Simulation summary

strontium indium oxide (Sr3InO) (space group P6_3/mmc); r2SCAN+rVV10; colour CIELAB (L*) 76; colour CIELAB (a*) -6; colour CIELAB (b*) 18; colour CIELAB (C*) 19
Eu3Po(SO4)4 (space group Pm); r2SCAN; nearest neighbours (S–O) 1.45 Å; nearest neighbours (Eu–O) 2.41 Å; nearest neighbours (Po–O) 2.70 Å
C12H12O7 (space group P-1); r2SCAN+rVV10; mean Bader basin volume (C) 8.0 Å³; mean Bader basin volume (H) 5.0 Å³; mean Bader basin volume (O) 15.6 Å³
intermetallic HfZrIr2 (space group Cmcm); r2SCAN; states at Fermi level with spin-orbit coupling 0.33 per eV per atom; cohesive energy with spin-orbit coupling 7.07 eV/atom
barium tin phosphide (Ba3Sn2P4) (space group P2_1/c); r2SCAN+rVV10; nearest neighbours (Sn–P) 2.49 Å; nearest neighbours (Ba–P) 3.18 Å
titanium tantalum boride (Ti2TaB6) (space group P6/mmm); r2SCAN; mean Bader basin volume (Ti) 8.3 Å³; mean Bader basin volume (Ta) 11.4 Å³; mean Bader basin volume (B) 8.4 Å³
intermetallic YAgIn (space group P-6m2); r2SCAN; wavelength (dip in reflectance) 460 nm; reflectance (dip in reflectance) 37 %
intermetallic Pd2Al3 (space group I4/mmm); r2SCAN (remark: metallic, and in good metals electrons carry most of the heat); bulk over shear modulus 3.24; longitudinal sound speed 5.63 km/s; transverse sound speed 2.63 km/s; mean sound speed 2.96 km/s; Debye temperature 362 K; minimum lattice thermal conductivity 1.0 W/(m K)
Cs2NbBrCl6 (space group P-1); r2SCAN+rVV10 shifted to the HSE06 gap; refractive index at long wavelengths 2.03; electronic permittivity 4.11; refractive index at 589 nm 1.48; birefringence at long wavelengths 0.240; birefringence at 589 nm 1.071; onset of direct absorption at 1 per μm 1.58 eV
intermetallic TiVW14 (space group Cmmm); r2SCAN; electrons per atom (filled shells, Ti 3d) 2.9; band centre from the Fermi level (filled shells, Ti 3d) -1.79 eV; electrons per atom (filled shells, V 3d) 3.9; band centre from the Fermi level (filled shells, V 3d) -1.78 eV; electrons per atom (filled shells, W 5d) 4.9; band centre from the Fermi level (filled shells, W 5d) -2.91 eV
intermetallic Hf3Ru2Au (space group P4/mmm); r2SCAN; mean Bader charge (Hf) 1.58 e; mean Bader charge (Ru) -1.65 e; mean Bader charge (Au) -1.46 e
tungsten molybdenum boride (WMoB2) (space group I4_1md); r2SCAN; volume 10.3 Å³ per atom
MgAgAl (space group Imma); r2SCAN; colour CIELAB (L*) 88; colour CIELAB (a*) 1; colour CIELAB (b*) -1; colour CIELAB (C*) 1
gadolinium iridium chloride (Gd6IrCl10) (space group P-1); r2SCAN+rVV10; energy of formation -2.25 eV per atom
SnSi2S6 (space group C2/c); r2SCAN; mean Bader charge (Sn) 1.61 e; mean Bader charge (Si) 2.68 e; mean Bader charge (S) -1.16 e
calcium yttrium molybdenum oxide (CaYMo2O6) (space group Pm); r2SCAN+U; electron mass (along c) 1.9 m_e; electron mass (along a) 39 m_e